1. Ag2TeS3 (Cc): GGA-PBE calculated smallest valence-to-conduction band separation at the same k-point 1.35 eV
2. BiRb3F6 (R3): r²SCAN enthalpy of formation -2.82 eV atom⁻¹
3. K3MnS4 (Fmm2): GGA-PBE site magnetic moment (max.) 1.64 μB, net magnetization 0.00 T, energy of the lowest non-ferromagnetic order relative to the ferromagnetic state -13 meV per magnetic atom
4. AuCrTe2 (R-3m): r²SCAN calculated band gap Eg 0.12 eV
5. OsGe4P4 (P1): r²SCAN enthalpy of formation -0.21 eV atom⁻¹
6. BiBaTlF6 (P-6): HSEsol cell volume per atom 16.1 A^3/atom
7. LaRuIrO6 (P312): r²SCAN volumetric mass density 7.19 g/cm3, E_compound − E_competing phases 59 meV/atom, atomisation energy per atom 5.59 eV atom⁻¹
8. antimony selenide iodide (Pnma): r²SCAN+rVV10 volumetric mass density 5.67 g/cm3, E_compound − E_competing phases -42 meV/atom, atomisation energy per atom 2.68 eV atom⁻¹; vs lab value: density = 5.88 g/cm³ (298 K, X-ray)
9. YGeNbO6 (P312): r²SCAN total magnetic moment per atom 0.00 μB per atom
10. V2FeSe4 (C2/m): r²SCAN total magnetic moment per atom 0.00 μB per atom
11. Rb2CuTaSe4 (Fddd): r²SCAN+rVV10 enthalpy of formation -1.11 eV atom⁻¹
12. PtMnO3 (Imm2): r²SCAN volumetric mass density 9.06 g/cm3, E_compound − E_competing phases 306 meV/atom, atomisation energy per atom 4.59 eV atom⁻¹, density of states at the Fermi level 0.19 per eV per atom